Calculated properties

Within DFT (r2SCAN), orthorhombic RbNaMgCdBi2 [Pmm2, No. 25] is found to have an elastic-constant Debye temperature TD of 135.7 K.